Computed values

Q³ α-cristobalite SiO2(101) surface (4.9 SiOH nm⁻²), band of the O-H stretch of hydrogen-bonded OH bonded to Hf and Si (one mode per cell) at the reacting site after the step O-H* + HfBr4 → O-HfBr3* + HBr, 1.6 nm² cell
functional: rev-vdW-DF2
remark: not checked against measurements; the product may have lower forms
infrared intensity (per cell, field normal to the surface): 0.8 km/mol